PBE predicts that Cs2MgTiBr6 (P-3m1) (remark: doubtful) has a mean density of states in a window of roughly ±0.4 eV centred on EF of 0.348 states/eV per atom and a spin polarisation near the Fermi level of 100 %. WC gives MoV3O8 (Immm) a mean density of states in a window of roughly ±0.4 eV centred on EF of 0.555 states/eV per atom, a spin polarisation near the Fermi level of 41.87 % and a max. atomic spin moment ms of 1.165 μB. vdW-DF-cx predicts that CrAgS2 (R3m) has a magnetic moment per atom of 0.75 μB per atom. PET-MAD-S 1.6 (machine-learned potential) predicts that the (10-11) facet of trigonal Te (P3121) (8.4 Å slab) has a surface energy γ of 0.50 J/m2. PBEsol gives the (100) facet of CoCuLaGe2 (I-4m2) (8.3 Å slab) (remark: doubtful) a max. atomic spin moment ms of 0.435 μB. HSE06@PBE gives the neutral O vacancy (V_O) (site 2 of 3) in orthorhombic tridymite (SiO2) (C2221) (simulation box of 36 atoms) a theoretical maximum gap around the Fermi energy of 6.799 eV and a theoretical energy separation between the highest filled and lowest empty states of 6.799 eV. Experiment gives undoped SiO2 (quartz, P3121) a band gap of 9.0 eV (approximate). HSE06@PBE gives the (100) facet of HfO2 (P42/nmc) (5.3 Å slab) a theoretical band gap of 4.21 eV. In the lab, bulk HfO2 (phase not stated) shows a band gap of 6.0 eV. PBEsol predicts that the (100) surface of KCuS2 (Cmcm) (10.8 Å film) has a mean nearest-neighbour (NN) spacing of 2.408 Å, a height difference between the highest and lowest nuclei in the film of 8.056 Å and a shortest interatomic distance of 2.177 Å. HSE06@PBE gives the (110) facet of TaAlO4 (I41md) (4.6 Å slab) a theoretical band gap of 5.67 eV. PBE predicts that Ag2Cs2I3Cl3 (Fmm2) has a volume of 37.7 Å³/atom. revPBE predicts that a (11-20) film of NiAs (about 7 Å thick, with Mn for the outermost Ni) has a magnetic moment per atom of 0.60 μB per atom. r2SCAN gives a sheet of SnGeHf2O6 (remark: doubtful: the cell and its end members may not have kept one structure) a mixing energy relative to isostructural SnHfO3 and GeHfO3 sheets of -0.718 meV per atom. PBE gives the (11-20) facet of HfSiC2 (R3m) (9.8 Å slab) a theoretical band gap of 0.80 eV. PBE predicts that Sc2H3F3 (R32) has a theoretical maximum gap around the Fermi energy of 3.373 eV and a theoretical energy separation between the highest filled and lowest empty states of 3.373 eV. optB88-vdW predicts that the neutral O vacancy (V_O) in IrO2 (P42/mnm) (24-atom host supercell, Ir-rich regime) (remark: doubtful: it includes the strain energy of another functional's geometry) has a formation energy E_f of 1.77 eV. HSE06@PBE predicts that a sheet of Al2BN3 has a theoretical maximum gap around the Fermi energy of 4.377 eV and a theoretical energy separation between the highest filled and lowest empty states of 4.377 eV. r2SCAN+D3(BJ)-ATM predicts that Hf3SSe5 (Cm) (remark: doubtful: it includes the strain energy of another functional's geometry) has an E_f of -1.60 eV atom⁻¹. PBE+D3(BJ) gives TiNiCl6 (R3) a max. atomic spin moment ms of 1.416 μB. PBEsol predicts that a neutral Pb-on-Te antisite in PbSnTe2 (R-3m) (28-atom cell) has an average displacement of first-nearest-neighbor atoms away from the defect site of -0.043 Å and a largest displacement of a host atom of 0.076 Å. MACE-MPA-0 (machine-learned potential) predicts that the (11-20) facet of Zn2CaSb2 (P-3m1) (4.4 Å slab) has a surface energy γ of 0.43 J/m2. MACE-MPA-0 (machine-learned potential) predicts that a neutral Ge antisite on the Pd site (Ge_Pd) in PdIrGe (P4/nmm) (relative to the pure elements, supercell of 24 atoms) (remark: doubtful: the cell's symmetry or starting geometry may have kept it from a lower structure) has a formation energy E_f of -0.08 eV. PBEsol gives AlGa3PAs3 (R3m) a unit-cell edge length a of 3.967 Å and a lattice parameter c of 38.88 Å. HSE06@PBE predicts that a sheet of GaTe has a VBM depth below vacuum of 5.66 eV. PW91 gives the (11-20) facet of IrRu (R-3m) (5.4 Å slab) a surface energy γ of 3.09 J/m2. PBE+rVV10L gives the (001) facet of RhLi4H4 (I4/m) (4.1 Å slab) a theoretical band gap of 0.00 eV. LDA predicts that a Ge-for-Sn substitution (Ge_Sn) (site 1 of 2) in SnCuNi2 (Amm2) (1 out of 8) has a mean density of states in a window of roughly ±0.4 eV centred on EF of 0.622 states/eV per atom. PBE gives a Mn-for-Cd substitution (Mn_Cd) in MgCdS2 (P3m1) (1 out of 9) a total spin magnetic moment of the cell of 5 μB and a max. atomic spin moment ms of 4.080 μB. PBEsol predicts that Cd substituting for Al in rhombohedral LaAlO3 (R-3c) (1 in 8) has a substitution energy of 8.58 eV. PET-OMat-S (machine-learned potential) predicts that the (11-20) surface of Ga2NP (P3m1) (3.5 Å film) has a surface energy γ of 0.24 J/m2. PBE+D3(BJ) predicts that a sheet of GaInS2 (R3m) (4-layer slab) has a cleavage energy Ecl of 0.32 J/m2. PBE gives the neutral Ge vacancy (V_Ge) (site 2 of 3) in Si2CGe (P3m1) (relative to the pure elements, supercell of 36 atoms) (remark: doubtful) a formation energy E_f of -0.45 eV. PBE gives a neutral Ti antisite on the Nb site (Ti_Nb) (site 1 of 2) in Al9Nb3Ti4 (P4/mmm) (simulation box of 32 atoms) a mean density of states in a window of roughly ±0.4 eV centred on EF of 0.634 states/eV per atom.